{"compound": "ordered Ta1.5Nb0.5O5", "space_group": "Amm2, No. 38", "system": "at 1.5 gigapascals", "method": "PBEsol", "lattice constant a [Å]": 7.101, "cell parameter along the b axis [Å]": 7.093, "c lattice constant [Å]": 9.398, "density [g cm⁻³]": 5.582, "mean NN distance [Å]": 1.861, "shortest center-to-vertex distance in the Nb coordination polyhedron [Å]": 1.851}
{"compound": "BiRuFe2O6", "space_group": "R3", "system": "at 5 GPa", "method": "WC", "remark": "not the ground state", "net spin moment [μB per atom]": 0.69}
{"compound": "Y3AlO6", "space_group": "R3", "method": "PBEsol", "average volume per atom [Å3/atom]": 12.5}
{"compound": "HfTiMo2Si8", "space_group": "Pm", "system": "+1.6% biaxial strain in the (100) plane, other dimensions held", "method": "r²SCAN", "mean NN distance [Å]": 2.513, "shortest center-to-vertex distance in the Ti coordination polyhedron [Å]": 2.607, "longest Ti–neighbour distance in the first coordination sphere [Å]": 2.832}